r²SCAN predicts that migration of the As_P–Va_P pair in zinc-blende InP (+1 charge state) has a 3D migration barrier of 2.43 eV and a highest saddle-point energy for solute jumps of 2.17 eV.
r²SCAN gives interstitial Ti diffusion in zinc-blende BAs (+1 charge state, unpaired electrons: 3) (remark: If the spin changes on the way, to 1 unpaired electrons, the barrier in r2SCAN could be as low as 2.75 eV; If the spin changes on the way, to 1 unpaired electrons, the barrier in HSE06 could be as low as 2.76 eV; this method missed its lab check) a 3D migration barrier of 3.35 eV.
r2SCAN on a learned potential's paths predicts that Va_Ru migration in hcp Ru (P63/mmc) (path: the easiest) has a migration barrier of 2.36 eV.
HSE predicts that migration of the F_O–Va_O pair in zircon-type HfSiO4 (+3 charge state) (remark: The guest and the vacancy have formal charges of one sign, so they may repel, and be kept together only by the definition; The r2SCAN search in 324 sites also met a path whose top is at only about 1.7 eV; this method missed its lab check) has a 3D migration barrier of 2.53 eV.
CCSD(T) embedded in RPA+ predicts that Cl migration by the interstitial mechanism in GaN (wurtzite, charge +1) (remark: this method missed its lab check) has a 3D migration barrier of 1.18 eV.
HSE gives interstitial H diffusion in wurtzite BeO (-1 charge state) a migration barrier within the (0 0 1) plane of 1.32 eV.
RPA+ on HSE06's orbitals predicts that interstitial Sn diffusion in monoclinic HfO2 (+4 charge state) (remark: this method missed its lab check) has a migration energy within the (-1 0 2) plane of 2.66 eV.
RPA+ on r2SCAN's orbitals gives interstitial Br diffusion in zinc-blende AlAs (-1 charge state) (remark: not checked against measurements) a 3D migration barrier of 0.72 eV.
CCSD(T) embedded in RPA+ predicts that H migration by the interstitial mechanism in WSe2 (bulk 2H, charge +1) (remark: The region's orbitals weren't clearly set apart from the rest in both structures, so the two regions may not be alike; The program warned of embedding_orbital_count_uncertain; this method missed its lab check) has a migration energy within the (0 0 1) plane of 1.03 eV.
r²SCAN gives interstitial Au diffusion in bulk 2H-WS2 (+1 charge state) (remark: r2SCAN's barrier changed by -0.10 eV from the smaller supercell to the larger, so it may not be converged in the cell's size) a migration barrier within the (0 0 1) plane of 0.29 eV.
RPA+ on r2SCAN's orbitals gives interstitial Fe diffusion in bulk 2H-MoS2 (+1 charge state, unpaired electrons: 3) (remark: this method missed its lab check) a migration energy within the (0 0 1) plane of 0.38 eV.
HSE predicts that interstitial Al diffusion in zinc-blende BN (+3 charge state) (remark: this method missed its lab check) has a 3D migration barrier of 2.67 eV.
CCSD(T) embedded in RPA+ predicts that interstitial N diffusion in rock-salt MgO (+1 charge state, unpaired electrons: 2) (remark: this method missed its lab check) has a 3D migration barrier of 2.60 eV.
HSE predicts that interstitial Au diffusion in ordered zinc-blende Si0.5Ge0.5 (-1 charge state) has a 3D migration barrier of 0.84 eV.
RPA+ on r2SCAN's orbitals gives migration of the Cl_Te–Va_Te pair in zinc-blende CdTe (+1 charge state) (remark: The lowest form's or the saddle's largest moves, in the smaller cell and then in HSE06, add up to over 0.8 Å, so HSE06's value is less sure; this method missed its lab check) a 3D migration barrier of 1.56 eV.
r²SCAN predicts that interstitial Ni diffusion in garnet Y3Al5O12 (+2 charge state, unpaired electrons: 2) (remark: this method missed its lab check) has a 3D migration barrier of 0.80 eV.
HSE predicts that interstitial Fe diffusion in bixbyite In2O3 (+2 charge state, unpaired electrons: 4) (remark: this method missed its lab check) has a 3D migration barrier of 0.56 eV.
RPA+ on HSE06's orbitals gives interstitial F diffusion in rutile TiO2 (+1 charge state) (remark: At the highest saddle the closed shell isn't the lowest electronic state; this method missed its lab check) a migration barrier along [1 -1 0] of 2.47 eV.
r2SCAN on a learned potential's paths gives Va_Mg migration in Mg3Nb6O11 (P-3m1) (ion charge: 2, path: the easiest) a migration barrier of 1.31 eV.
r²SCAN predicts that Pt migration by the interstitial mechanism in GaP (zinc-blende, charge 0) has a 3D migration barrier of 0.79 eV.
CCSD(T) embedded in RPA+ gives interstitial Cl diffusion in 3C-SiC (+1 charge state) (remark: The region's orbitals weren't clearly set apart from the rest in both structures, so the two regions may not be alike; this method missed its lab check) a 3D migration barrier of 1.75 eV.
HSE predicts that Al migration by the interstitial mechanism in CaF2 (fluorite-type, charge +1) (remark: r2SCAN's value in the smaller cell, where this and the later corrections are taken, differs from the larger cell's by 0.22 eV; this method missed its lab check) has a 3D migration barrier of 1.04 eV.
RPA+ on HSE06's orbitals predicts that interstitial Cr diffusion in ordered zinc-blende In0.5Ga0.5As (+1 charge state, unpaired electrons: 5) (remark: The program warned of gap_may_close) has a migration energy within the (0 0 1) plane of 0.41 eV.
r²SCAN gives interstitial F diffusion in zinc-blende ZnS (-1 charge state) a 3D migration barrier of 1.36 eV.
HSE gives interstitial Ag diffusion in θ-Al2O3 (+1 charge state) (remark: The lowest form's or the saddle's largest moves, in the smaller cell and then in HSE06, add up to over 0.8 Å, so HSE06's value is less sure) a migration barrier along [0 1 0] of 0.29 eV.
RPA+ on HSE06's orbitals predicts that interstitial B diffusion in diamond-cubic C (+1 charge state) (remark: In earlier runs, with the minimum in another orientation, r2SCAN's value in the smaller cell differed from the larger cell's by 0.24 eV) has a 3D migration barrier of 0.59 eV.
r²SCAN gives interstitial K diffusion in zinc-blende ZnSe (+1 charge state) (remark: this method missed its lab check) a 3D migration barrier of 0.70 eV.
r²SCAN gives Ge migration by the vacancy mechanism in Nb (Im-3m) (bcc, on Nb's site, paired with a vacancy of Nb) a 3D migration barrier of 0.77 eV, a highest saddle-point energy for solute jumps of 0.77 eV, a Q (diffusion) of 3.12 eV, an energy of vacancy formation of 2.82 eV and a solute-vacancy binding energy (positive = attractive) of 0.47 eV.
HSE gives migration of the Ga_Y–Va_Y pair in bixbyite Y2O3 (-3 charge state) (remark: this method missed its lab check) a 3D migration barrier of 2.18 eV.
HSE gives Fe migration by the interstitial mechanism in ZnTe (F-43m) (zinc-blende, charge 0, unpaired electrons: 2) (remark: The search reached its limit of time before it had tried every likely hop, so a lower path is likelier than usual; By HSE06's final energies the form with 4 unpaired electrons is 0.06 eV lower, but its own barrier failed a test) a 3D migration barrier of 0.72 eV.
HSE06 on a learned potential's paths gives Te migration by the interstitial mechanism in HgCdTe2 (P-4m2) (path: the easiest) a migration barrier of 0.02 eV.
r²SCAN predicts that interstitial Zn diffusion in cuprite Cu2O (+2 charge state) (remark: In r2SCAN a form with the displaced host atom further from the guest, or the host further rearranged, lies up to 0.1 eV below the lowest compact form; The lowest form's or the saddle's largest moves, in the smaller cell and then in HSE06, add up to over 0.8 Å, so HSE06's value is less sure) has a 3D migration barrier of 0.33 eV.